DFT results

RhSi in Pnma, orthorhombic, lithium diffusion by exchange with a vacancy, on Si's site, paired with a vacancy of Si, axes b < a < c, rich limits set by the pure elements or spontaneous vacancies, ignoring other compounds by DFT-r2SCAN (remark: this method missed its lab check; diffusion in real samples may be far faster) => Q with thermal equilibrium vacancies (Rh-rich limit) 1.92 eV, Q with thermal equilibrium vacancies (Si-rich limit) 3.61 eV
RhAl in Pm-3m, dissolved Ti, rich limits set by the pure elements or spontaneous vacancies, ignoring other compounds by PBEsol on r²SCAN geometries (remark: the same calculation in r2SCAN missed its lab check) => equilibrium activation energy for diffusion by the Al vacancy mechanism, relative to its most stable site (Rh-rich limit) 2.73 eV, equilibrium activation energy for diffusion by the Al vacancy mechanism, relative to its most stable site (Al-rich limit) 4.67 eV
zinc-blende SiC, titanium-for-carbon substitution (TiC), charge +1, 1 unpaired electron, Ti relaxed off the site, like an interstitial beside a vacancy, no free-carrier scattering, 1e20 defects/cm³ by PBEsol (partly with r²SCAN force constants) + T-matrix and Boltzmann transport (remark: the same calculation in r2SCAN missed its lab check on dopants that give free carriers; the defect's scattering is probably a little low; leaves out scattering by the defect's spin or reorientation; may not be converged in the phonon mesh; from a small supercell, whose images affect the defect strongly; sensitive to a small gap between the defect's levels) => LTC at 300 K with the defect modelled solely by changes in interatomic force constants 196 W/m·K
gas-phase ion-pair formation e⁻ + Pt(OH)(hfac) → Pt(hfac)⁺ + OH⁻ + e⁻, hfac: hexafluoroacetylacetonato by ωB97M-V//ωB97X-D3(BJ) (remark: not checked against measurements) => thermochemical threshold at 0 K 9.89 eV